First-principles data

Within r2SCAN+rVV10, LaY2ScSe6 in R3 is found to have a minimum scandium–selenium bond distance d_min of 2.72 angstrom, a minimum yttrium–selenium bond distance d_min of 2.79 angstrom and a minimum lanthanum–selenium bond distance d_min of 2.93 angstrom.
Within r²SCAN, Sr3Ag2Ge4 in C2/m, no. 12 is found to have a nearest-neighbour spacing d(Ge–Ge) of 2.44 angstrom, a minimum silver–germanium bond distance d_min of 2.54 angstrom and a minimum strontium–germanium bond distance d_min of 3.39 angstrom.
Within r2SCAN+rVV10, BiCuIn4Se8 in R3m, no. 160 is found to have a partial DOS of Bi 6s states at EF per eV and Bi atom of 0.035, a partial DOS of Bi 6p states at EF per eV and Bi atom of 0.005, a partial DOS of Cu 3d states at EF per eV and Cu atom of 0.064, a partial DOS of In 5s states at EF per eV and In atom of 0.002, a partial DOS of In 5p states at EF per eV and In atom of 0.002 and a partial DOS of Se 4p states at EF per eV and Se atom of 0.032.
Ba4SrMn2O9 in P321 was studied in r2SCAN+U, where its effective mass of electrons in the (001) plane equals 24 m_0 and its electron effective mass along [001] equals 18 m_0.
Ca3Ni2Ga3 in Cmcm, no. 63 was studied in r²SCAN, where its C44 equals 30.5 GPa, its C55 equals 33.9 GPa and its C66 equals 23.3 GPa.
V4SnGeN2 in P-6m2, no. 187 was studied in r²SCAN, where its magnetization M equals 0.1 μB per atom.
Cs3PuF7 in Cm, no. 8 was studied in r2SCAN shifted to the HSE06 gap, where its threshold energy for direct absorption of 1 per micrometer equals 6.15 eV, its calculated absorption threshold measured from the band-gap energy equals 2.06 eV, its threshold energy for direct absorption of 10 per micrometer equals 7.05 eV, its direct absorption coefficient at 589 nm equals 0.00 per μm and its η_max of an ideal 0.5 μm thick solar cell (direct transitions only) equals 0.0 %.
SrCa3S4 in Cmmm was studied in r²SCAN, where its heat of formation equals -2.4 eV/atom.